Computed values

aqueous oxidation of the Si-Si bond of Si(OH)3-Si(OH)3 (a cluster model of silicon) by peracetic acid, reactants plus 3 explicit H2O, etchant conc. 1 M, multistep oxidative route by PBE0-D3(BJ)/SMD//B3LYP-D4 (remark: this method missed its lab check) -> Gibbs energy barrier at 25 °C (largest rise from the reactants or any minimum reached first) 81.9 kJ/mol, log10 of the Eyring rate per bond in s⁻¹ (25 °C, 1 mol/L of etchant) -1.5
silicon, (O_i + F_i) complex, net spin moment: 1 μB for charge 0, 0 μB for charge -1, metastable defect configuration for charge 0 by DD-r²SCAN (remark: one charge is never the lowest (negative U); from an extrapolated curve; such values missed their lab check) -> relaxation energy (charge 0, from the geometry of charge -1) 0.25 eV, Huang Rhys factor (charge 0, from the geometry of charge -1) 9.8
tantalum [Im-3m], randomly distributed substitutional Ag on Ta sites, defect-to-lattice-site ratio 3.0:100, frozen ions, orientationally averaged by LDA + Kubo-Greenwood on PBEsol geometries -> residual resistivity 13.6 μΩ cm, residual resistivity per defect concentration 4.5 μΩ cm per % of sites
ordered In0.5Al0.5P [P-4m2], Mo_i center by DFT (r2SCAN) -> distance from the Mo atom to its nearest neighbour, P (charge +3) 2.67 Å, distance from the Mo atom to its nearest neighbour, Al (charge +2) 2.61 Å, distance from the Mo atom to its nearest neighbour, Al (charge +1) 2.56 Å, distance from the Mo atom to its nearest neighbour, Al (charge 0) 2.55 Å
(101) surface of α-cristobalite SiO2 with a single-silanol density of 4.9 nm⁻², Cl atom (in ClGa; bonded to Ga; accepting an H bond from O) of the adsorbed product of the step O-GaCl2* + H → O-GaCl* + HCl (earlier: GaCl3 monomer binds at O-H and loses Cl as HCl), areal coverage of 0.61 per square nanometer by HSE06 ΔSCF on r²SCAN+rVV10 geometries (remark: its lab check passed, but had no case like this; the product may have lower forms) -> core-level Cl 2p3/2 binding energy (from the vacuum level of the adsorbate-free surface, calibrated to one measured line) 204.75 eV
amorphous oxide of In and Zn in the atomic ratio 1:5, O atom (bonded to 4 Zn at 1.88 to 2.01 Å), defect-free, melt-quenched sample 4 by DFT (r2SCAN) (remark: such values missed their lab check; a learned potential made the glass) -> quadrupole coupling C_Q of ¹⁷O 1.19 MHz, field-gradient asymmetry η 0.43
O vacancy in a sandwich of monoclinic HfO2(001) between Ti3AlC(001) electrodes, interface #2, 6.7 Å from the electrode's outermost atomic layer, in the monoclinic phase of HfO2, CN = 4 (Hf), 7.5×10¹³/cm² by hybrid DFT (HSE06) (remark: one site in one model; includes a false magnetism of the electrode; not checked against measurements) -> formation energy at the electrode's Fermi level (against O2 molecules) 6.42 eV, scavenging energy to move this site's O into the electrode (negative if favourable) (between the electrode's inner atoms) 2.43 eV, scavenging energy to move this site's O into the electrode (negative if favourable) (in a vacancy of C that the electrode already has) 1.15 eV, energy to move this site's O to the nearer interface (negative if favourable) 1.11 eV
gas-phase oxidative addition Ru(cod)(CO)2 + CH3OH -> RuH(CH3O)(cod)(CO)2 (cod = 1,5-cyclooctadiene), cod: 1,5-cyclooctadiene by PW6B95-D3(BJ)//ωB97X-D3(BJ) (remark: the same calculation in ωB97M-V missed its lab check on activation energies) -> activation enthalpy at 298 K (from separated reactants, singlet path) 76.7 kJ/mol
amorphous indium gallium zinc oxide with an atomic ratio of In:Ga:Zn = 3:2:1, O atom (bonded to 3 In and 2 Zn; 3.63 Å from the defect) at interstitial H (charge +1; as a hydroxyl; nearest metals Ga at 2.3 Å, Zn at 2.5 Å, Ga at 2.7 Å, In at 2.7 Å and Ga at 3.0 Å) by DFT (r2SCAN) (remark: not checked against measurements; a learned potential made the glass; without the cell's charged background, about 0.2 eV higher per unit of positive charge; with the core hole its sign may differ) -> initial-state O 1s binding-energy shift (relative to its element's mean in the defect-free film) 0.04 eV, initial-state O 1s binding-energy shift (relative to the same atom without the defect) 0.14 eV
(Ga, V) co-doped monoclinic ZrO2 (P21/c) with 6.25% Ga and 6.25% V on the cation sites, fully relaxed Zr28Ga2V2O64 supercell, one special quasi-random structure by HSE06 on r²SCAN+rVV10 geometries (remark: not checked against measurements) -> calculated band gap (counting any defect levels) 3.46 eV
parallel-stacked bilayer MoSi2N4 (AbBcBbA BcCaCcB), biaxial strain ε = -4%, site order: bottom to top, uppercase = anion by rev-vdW-DF2 (remark: not checked against measurements) -> interlayer spacing between the facing atomic planes 2.990 Å, electrostatic potential step (vacuum above minus below) 85.2 mV, interlayer shear mode of rigid layers 15.4 cm-1, interlayer breathing mode of rigid layers 32.3 cm-1, mean electrostatic potential at the upper layer's atoms minus the lower's 82.8 mV
amorphous oxide of In and Zn in the atomic ratio 5:1, 12 Zn atoms, defect-free, melt-quenched sample 5 by DFT (r2SCAN) (remark: not checked against measurements; a learned potential made the glass) -> mean initial-state Zn 1s binding-energy shift (of the 9 bonded to 4 O, relative to the mean of all) 0.09 eV, mean initial-state Zn 1s binding-energy shift (of the 3 bonded to 5 O, relative to the mean of all) -0.26 eV
amorphous indium gallium zinc oxide with an atomic ratio of In:Ga:Zn = 5:1:6, random atom, free of defects by LAK ΔSCF on r²SCAN geometries (remark: not checked against measurements; a learned potential made the glass) -> core-level Ga 2p binding-energy shift (relative to its element's mean in the defect-free film, mean over 14 sites) -0.02 eV, core-level Ga 2p binding-energy shift (relative to its element's mean in the defect-free film, lowest of 14 sites) -0.35 eV, core-level Ga 2p binding-energy shift (relative to its element's mean in the defect-free film, highest of 14 sites) 0.40 eV, scatter (1σ) of the core-level Ga 2p binding-energy shift (over 14 sites) 0.20 eV, core-level Ga 2p binding-energy shift (relative to its element's mean in the defect-free film, mean over the 9 sites where it's bonded to 4 O) 0.00 eV, core-level Ga 2p binding-energy shift (relative to its element's mean in the defect-free film, mean over the 5 sites where it's bonded to 5 O) -0.07 eV
polar Pca2₁ phase of ZrO2 with 6.25 cat.% Sc and 6.25 cat.% V, stress-free cell, one SQS of composition Zr28Sc2V2O64, uniform +P to -P reversal, polar ↔ spacer layers by r²SCAN+rVV10 -> volume per cation site (at the transition state) 33.84 Å³, calculated band gap (at the transition state) 2.39 eV
TaBr4F + HF → TaBr3F2 + HBr (gas-phase protonolysis) by PBE0-D3(BJ)//ωB97X-D3(BJ) (remark: the same calculation in ωB97M-V missed its lab check on activation energies) -> activation enthalpy at 298 K (from separated reactants, singlet path) -5.0 kJ/mol
reaction Ru(dmbd)(CO)3* → Ru(CH3C(CH2)C(CH2)CH2)(CO)3* + H* on Ru(10-15), dmbd: 2,3-dimethylbutadiene by rev-vdW-DF2 (remark: it probably has a faster way to split) -> C-H distance in the transition state (breaking bond) 1.47 Å, magnitude of the transition state's imaginary frequency (rigid slab) 895 cm-1, net Bader charge on the adsorbate in the transition state -1.27 e, zero-point correction to the forward barrier -0.14 eV
diamond (carbon), (C_i + C_i) complex, C1-symmetric defect with net charge 0 by HSE06 at r²SCAN's lattice (remark: the defect has a further local mode, which wasn't calculated) -> bond length C-C (the shortest at the defect) 1.282 Å, bond length C-C (the 4th shortest at the defect) 1.382 Å
aqueous equilibrium [Zn(C10H12N2O8)]²⁻ + H2O ⇌ [Zn(C10H12N2O8)(OH)]³⁻ + H⁺, ligand, in any protonation state: ethylenediaminetetraacetate by ωB97M-V/SMD//B3LYP-D4 with 12 explicit outer waters (remark: this method missed its lab check; the method's mean absolute error on like measurements is 1.6 log units) -> pKa at 25 °C 12.4, standard Gibbs energy of reaction at 25 °C 70.8 kJ/mol
monoclinic hafnium oxide, (Cu_i + Y_Hf) complex, charge +1, spin 1/2, about C1 symmetry, nucleus: Cu with 4 O at 1.90 to 1.92 Å and 2 Hf at 2.55 Å, part of the defect and with the most spin by r²SCAN on HSE06 geometries (remark: not checked against measurements) -> quadrupole coupling eQVzz/h of ⁶³Cu 8.66 MHz
zirconium trialuminide [Pm-3m], (V_Al + C_i) complex by r²SCAN + defect scattering theory (remark: not checked against measurements) -> residual resistivity in the dilute limit 13.1 μΩ cm per at.%
magnesium oxide, (N_O + N_O) complex, charge +3, spin 1/2, about C2v symmetry, nucleus: N with 1 N at 1.19 Å and 6 Mg at 2.17 to 2.54 Å, part of the defect and with the most spin by DD-PBE0 on HSE06 geometries -> isotropic ¹⁴N hyperfine coupling a 10.7 MHz, axial ¹⁴N hyperfine coupling b (A∥ = a + 2b) 27.1 MHz, quadrupole coupling eQVzz/h of ¹⁴N 3.84 MHz, net spin on the atom (in its Voronoi cell) 0.462 electrons
amorphous In-Ga oxide (In:Ga = 3:1), O atom (bonded to 2 In and 1 Ga; 3.14 Å from the defect) at an O vacancy (charge +2; the missing O was bonded to 3 In; nearest metals In at 2.4 Å, In at 2.6 Å, In at 2.8 Å, In at 2.8 Å and Ga at 2.9 Å) by DFT (r2SCAN) (remark: such values missed their lab check; a learned potential made the glass) -> quadrupole coupling C_Q of ¹⁷O 6.29 MHz, field-gradient asymmetry η 0.24
3C-silicon carbide [F-43m], Au_C center, charge state +2, 1 unpaired electron, free-carrier scattering neglected, defect concentration 1 × 10²⁰ cm⁻³ by r²SCAN + T-matrix and Boltzmann transport (remark: this method missed its lab check on dopants that give free carriers; the defect's scattering is probably a little low; leaves out scattering by the defect's spin or reorientation; may not be converged in the phonon mesh; rough, as its electronic state depends on the k-points; its structure depends on the supercell's size) -> lattice thermal conductivity at 300 K (free paths limited by boundaries to 20 nm) 28.3 W/(m K), lattice thermal conductivity at 300 K (free paths limited by boundaries to 100 nm) 59.1 W/(m K), lattice thermal conductivity at 300 K (free paths limited by boundaries to 1000 nm) 91.2 W/(m K)
niobium carbide [Fm-3m], Au_Nb center, Δμi ≤ 0 and vacancy E_f ≥ 0 as the only bounds on the rich limits, no limits from other compounds by optB86b-vdW on r²SCAN geometries (remark: not checked against measurements) -> solution energy (Nb-rich, Au from bulk Au) 5.56 eV, solution energy (C-rich, Au from bulk Au) 5.43 eV
MgCl2(10-14) slab, reaction Mg(CNCH3)* + CNCH3(g) → Mg(CNCH3)2* at a top Mg atom (originally bonded to 5 Cl), surface unit cell of 1.56 nm² by RPBE//r²SCAN+rVV10 (remark: not checked against measurements; a state may be metastable) -> reaction energy of the ligand's uptake 0.17 eV
gas-phase ligand exchange Ir(acac)(cod) + SiH3N(CH3)2 → Ir(N(CH3)2)(cod) + SiH3OC(CH3)(CHC(CH3)(O)), acac: acetylacetonate, cod: 1,5-cyclooctadiene by PW6B95-D3(BJ)//ωB97X-D3(BJ) (remark: not checked against measurements) -> reaction enthalpy at 298 K 162.9 kJ/mol
lanthanum interstitial in amorphous CaMgSi2O6, in charge state +3, mean value across supercells by DD-PBE0 on r²SCAN geometries (remark: not checked against measurements; a learned potential made the glass; a lower path may be missing) -> barrier to migrate 10 Å from its lowest site 3.89 eV
the gas-phase protolysis RhCl(PF3)2 + H2O2 → Rh(OOH)(PF3)2 + HCl by collision-limit rate theory on ωB97M-V//ωB97X-D3(BJ) (remark: this method missed its lab check on rates; no saddle was found, and the real rate may be far lower) -> log10 of an upper bound on the reaction probability per collision (100 °C, high-pressure limit) -5.2, log10 of an upper bound on the reaction probability per collision (200 °C, high-pressure limit) -4.4, log10 of an upper bound on the reaction probability per collision (300 °C, high-pressure limit) -3.8, log10 of an upper bound on the reaction probability per collision (400 °C, high-pressure limit) -3.4
zircon (ZrSiO4), V_Zr center, net spin moment: 1 μB for charge -3, 0 μB for charge -4 by hybrid DFT (HSE06) (remark: one charge is never the lowest (negative U); such values missed their lab check) -> emission width at 0 K (electron capture at charge -3) 0.68 eV
the gas-phase dissociative ionization e⁻ + TiCpF2 → TiF2⁺ + Cp + 2 e⁻ by CCSD(T)//ωB97X-D3(BJ) (remark: not checked against measurements) -> thermochemical threshold energy at 0 K 12.26 eV
amorphous oxide of Ga and Zn in the atomic ratio 1:5, H atom (of a hydroxyl; nearest O at 0.968 and 2.56 Å; its O has Zn at 2.01 Å (which has 4 O), Zn at 2.06 Å (4 O), Zn at 2.10 Å (4 O)) at interstitial H (charge +1; as a hydroxyl; nearest metals Zn at 2.6 Å, Zn at 2.6 Å, Zn at 2.7 Å, Zn at 3.1 Å and Ga at 3.4 Å) by HSE06 on r²SCAN geometries (remark: such values missed their lab check, which had only other elements; a learned potential made the glass; includes a lasting rearrangement of the glass) -> quadrupole coupling C_Q of ²H 0.293 MHz, field-gradient asymmetry η 0.01
wurtzite GaN [P63mc], Ca on Ga's site next to Si on Ga's site, charge +1, spin 1/2, about C1 symmetry, nucleus: Ga with 4 N at 1.93 to 1.96 Å, 1.96 Å from the atom with the most spin by DD-PBE0 on HSE06 geometries -> quadrupole coupling eQVzz/h of ⁶⁹Ga 21.0 MHz, net spin on the atom (in its Voronoi cell) -0.007 electrons